formula & symmetry & system & theory & remark & isotropic ²⁷Al hyperfine coupling a [MHz] & axial ²⁷Al hyperfine coupling b (A∥ = a + 2b) [MHz] \\
\hline
α-Al2O3 & R-3c & interstitial Cu, charge +3, spin 1, about S6 symmetry, nucleus: Al with 6 O at 1.81 to 2.12 Å, 3.73 Å from the atom with the most spin, mean of 6 alike & DD-PBE0 on HSE06 geometries & the isotropic part lacks core polarization & -0.34 & 0.55 \\
wurtzite aluminum nitride & P6_3mc & V_N–O_N center, charge +1, spin 1/2, about Cs symmetry, nucleus: Al with 3 N at 1.85 to 1.86 Å and 1 O at 1.90 Å, 3.19 Å from the atom with the most spin & HSE06 & the isotropic part lacks core polarization & 11.5 & 1.32 \\